Calculated properties

PBEsol gives a Si<sub>Fe</sub> (q = 0) center (next to 6 Fe, 1 Ge and 6 Si) in Fe<sub>4</sub>Si<sub>3</sub>Ge in No. 146 (32-atom cell) a total magnetization of the cell of 2 Bohr magnetons and a largest atomic spin magnetic moment of 0.389 Bohr magnetons.
WC gives a Se<sub>Cl</sub> center in LaCl<sub>3</sub> in No. 147 (1 in 18) a total magnetization of the cell of 1 Bohr magnetons and a largest atomic spin magnetic moment of 0.757 Bohr magnetons.
PBEsol gives a N<sub>O</sub> center (3-fold site) in alpha-MnSO<sub>4</sub> (4.17% N) a total magnetization of the cell of 29 Bohr magnetons and a largest atomic spin magnetic moment of 3.977 Bohr magnetons.
HSE06 gives a Cr<sub>Ir</sub> center in rutile IrO<sub>2</sub> (1 in 8) (remark: doubtful: the run may have ended in a false, metastable or unconverged electronic or spin state) a total magnetization of the cell of 0.930 Bohr magnetons and a largest atomic spin magnetic moment of 0.757 Bohr magnetons.
AM05 gives a H<sub>i</sub> (q = 0) center in rutile MnF<sub>2</sub> in No. 136 (24-atom cell) (remark: doubtful: the cell's symmetry or starting geometry may have kept it from a lower structure) a total magnetization of the cell of 0.162 Bohr magnetons.
PBE predicts that a v<sub>In</sub> (q = 0) center in InGaZnO<sub>4</sub> in No. 160 (28-atom cell) has a total magnetization of the cell of 3.001 Bohr magnetons and a largest atomic spin magnetic moment of 0.422 Bohr magnetons.
rev-vdW-DF2 gives a v<sub>Se</sub> (q = 0) center (site 3 of 3) in Mo<sub>4</sub>SSe<sub>3</sub>Te<sub>4</sub> in No. 6 (24-atom cell) (remark: doubtful) a total magnetization of the cell of 0.121 Bohr magnetons and a largest atomic spin magnetic moment of 0.052 Bohr magnetons.
AM05 predicts that C substituting for N (site 1 of 2) in beta-Si3N4 in P63/m (1 in 16) (remark: doubtful: the moment doesn't fit the electron count, so bands are partly filled on this k-mesh) has a total magnetization of the cell of 0.501 Bohr magnetons and a largest atomic spin magnetic moment of 0.261 Bohr magnetons.
r²SCAN+D3(BJ) predicts that a Bi<sub>Se</sub> center (site 3 of 5) in W<sub>4</sub>S<sub>3</sub>Se<sub>5</sub> in No. 156 (1 in 15) has a total magnetization of the cell of 0.998 Bohr magnetons and a largest atomic spin magnetic moment of 0.176 Bohr magnetons.
rVV10 predicts that an Ag<sub>Mn</sub> center in MnBr<sub>2</sub> in No. 12 (1 in 12) (remark: doubtful: it relaxed to a cell whose proportions differ from the given one's by over 8%) has a total magnetization of the cell of 4.997 Bohr magnetons and a largest atomic spin magnetic moment of 4.348 Bohr magnetons.
LDA predicts that an Al<sub>As</sub> (q = 0) center (site 2 of 2) in AlGaAsSb in No. 6 (32-atom cell) (remark: doubtful) has a total magnetization of the cell of 0.316 Bohr magnetons and a largest atomic spin magnetic moment of 0.019 Bohr magnetons.
LDA predicts that a Sn<sub>Sb</sub> center in CsHgSb in No. 194 (25% Sn) (remark: doubtful) has a total magnetization of the cell of 0.404 Bohr magnetons and a largest atomic spin magnetic moment of 0.080 Bohr magnetons.
r²SCAN+rVV10 gives a neutral Ge vacancy (site 2 of 2) in Ge3SiO8 in C2 (24-atom cell) a total magnetization of the cell of 4 Bohr magnetons and a largest atomic spin magnetic moment of 0.847 Bohr magnetons.
PBE predicts that a v<sub>Ga</sub> (q = 0) center in Cu<sub>2</sub>GaAlO<sub>4</sub> in No. 164 (32-atom cell) (remark: doubtful) has a total magnetization of the cell of 0.020 Bohr magnetons and a largest atomic spin magnetic moment of 0.004 Bohr magnetons.
LDA gives Fe substituting for Ga (site 1 of 2) in InGaSe2 in P3m1 (1 in 8) a total magnetization of the cell of 3.001 Bohr magnetons and a largest atomic spin magnetic moment of 2.851 Bohr magnetons.
PBE+U predicts that a neutral Mn-on-Zn antisite in ZnMn2O4 in I41/amd (28-atom cell) (remark: not the ground state) has a total magnetization of the cell of 37 Bohr magnetons and a largest atomic spin magnetic moment of 4.605 Bohr magnetons.
PBEsol predicts that a v<sub>Al</sub> (q = 0) center in 2H-AlN (36-atom cell) has a total magnetization of the cell of 3.001 Bohr magnetons and a largest atomic spin magnetic moment of 0.414 Bohr magnetons.
RPBE predicts that a Te<sub>Cl</sub> center in a sheet of YLuCl<sub>6</sub> (1 in 24) has a total magnetization of the cell of 1 Bohr magnetons and a largest atomic spin magnetic moment of 0.900 Bohr magnetons.
r2SCAN gives a C<sub>N</sub> center (next to 1 Ge and 3 Si) in GeSi<sub>2</sub>N<sub>4</sub> in No. 74 (1 in 16) a total magnetization of the cell of 0.999 Bohr magnetons and a largest atomic spin magnetic moment of 0.313 Bohr magnetons.
PBE predicts that Mn substituting for Zn in MgZnO2 in P3m1 (1 in 9) has a total magnetization of the cell of 5.001 Bohr magnetons and a largest atomic spin magnetic moment of 4.341 Bohr magnetons.
PBEsol gives a Pb<sub>Al</sub> center in AlPO<sub>4</sub> in No. 82 (under -1% of biaxial strain in the (001) plane, 1 in 8) a total magnetization of the cell of 1 Bohr magnetons and a largest atomic spin magnetic moment of 0.123 Bohr magnetons.
revPBE+D3(BJ) gives a v<sub>Al</sub> (q = 0) center (6-fold site) in Mg<sub>3</sub>Al<sub>2</sub>O<sub>6</sub> in No. 160 (44-atom cell) a total magnetization of the cell of 3 Bohr magnetons and a largest atomic spin magnetic moment of 0.418 Bohr magnetons.
LDA predicts that a Zr<sub>Ti</sub> center (site 2 of 2) in Ti<sub>2</sub>NbVO<sub>8</sub> in No. 1 (1 in 6) (remark: doubtful: the moment doesn't fit the electron count, so bands are partly filled on this k-mesh) has a total magnetization of the cell of 5.77 Bohr magnetons and a largest atomic spin magnetic moment of 1.115 Bohr magnetons.
r2SCAN predicts that Ga substituting for C in C in Ia-3 (1 in 32) has a total magnetization of the cell of 1 Bohr magnetons and a largest atomic spin magnetic moment of 0.340 Bohr magnetons.
PBEsol gives S substituting for Br in AgNaBr2 in R-3m (1 in 14) a total magnetization of the cell of 1 Bohr magnetons and a largest atomic spin magnetic moment of 0.198 Bohr magnetons.
PBEsol gives a Ge<sub>In</sub> center in Sc<sub>2</sub>InGaO<sub>6</sub> in No. 146 (1 in 4) a total magnetization of the cell of 0.924 Bohr magnetons and a largest atomic spin magnetic moment of 0.269 Bohr magnetons.
PBE predicts that a Ti<sub>Ga</sub> center in InGaS<sub>3</sub> in No. 8 (25% Ti) has a total magnetization of the cell of 0.969 Bohr magnetons and a largest atomic spin magnetic moment of 0.605 Bohr magnetons.
revPBE predicts that a v<sub>Ga</sub> (q = 0) center in spinel CoGa<sub>2</sub>O<sub>4</sub> (28-atom cell) (remark: doubtful) has a total magnetization of the cell of 0.013 Bohr magnetons and a largest atomic spin magnetic moment of 2.831 Bohr magnetons.
r²SCAN+rVV10 gives a neutral P vacancy in a sheet of Cu2WP2Cl2 (28-atom cell) a total magnetization of the cell of 1 Bohr magnetons and a largest atomic spin magnetic moment of 0.306 Bohr magnetons.
r2SCAN predicts that Bi substituting for Cd (next to 1 Se and 3 Te) in Cd2SeTe in R3m (1 in 14) (remark: doubtful: the moment doesn't fit the electron count, so bands are partly filled on this k-mesh) has a total magnetization of the cell of 0.575 Bohr magnetons and a largest atomic spin magnetic moment of 0.189 Bohr magnetons.
r2SCAN gives a v<sub>P</sub> (q = 0) center in In<sub>4</sub>AsP<sub>3</sub> in No. 215 (32-atom cell) a total magnetization of the cell of 0.916 Bohr magnetons and a largest atomic spin magnetic moment of 0.057 Bohr magnetons.
r2SCAN gives a neutral F interstitial in Li2Se in Immm (under +0.5% of biaxial strain in the (110) plane, 24-atom cell) a total magnetization of the cell of 1 Bohr magnetons and a largest atomic spin magnetic moment of 0.307 Bohr magnetons.